First-principles data

formula, symmetry, functional, Bader volume averaged over La sites [Å^3], Bader volume averaged over Co sites [Å^3], Bader volume averaged over In sites [Å^3]
Co13InLa6, I4/mcm, DFT (r2SCAN), 26.6, 13.9, 41.0